DFT results

Mn4C in Pm-3m
functional: r2SCAN
net magnetic moment μ: 1.10 μB/atom

CrB-type HfAl in Cmcm
functional: r2SCAN
net magnetic moment μ: 0.00 μB/atom